Calculated properties

(101)-oriented alpha-cristobalite SiO2 with 4.9 Q3 Si-OH surface sites per nm², band of the bend of OH bonded to Hf and Si (mixed with the Si-O stretch of O bonded to Hf and Si; 2 modes per cell) at the reacting site after the step O-HfBr3* + NH3 → O-HfBr2(NH2)* + HBr (earlier: HfBr4 binds at O-H and loses Br as HBr), in-plane cell area of 1.6 nm² | rev-vdW-DF2 (remark: such values missed their lab check in r2SCAN+rVV10; the product may have lower forms) | harmonic freq. (intensity-weighted avg.): 1007 cm⁻¹